r2SCAN+U run on Co1 O6 Sr2 U1 [P2_1/c] finished: average Bader charge of Sr = 1.63 e, average Bader charge of Co = 1.43 e, average Bader charge of U = 2.90 e, average Bader charge of O = -1.27 e
r2SCAN shifted to the HSE06 gap run on Ba2 Cu3 O5 [Cmmm] finished: refractive index along the a axis at 589 nm = 3.22, index of refraction for b-polarized light (589 nm) = 2.63, refractive index at 589 nm for light polarized along c = 1.94
r2SCAN+U run on Co1 O2 [Pnnm] finished: bulk modulus B = 247 GPa
r2SCAN meta-GGA run on Pt2CuZn5 [I4/mmm] (remark: elastically unstable) finished: crystal density = 11.8 g/cm³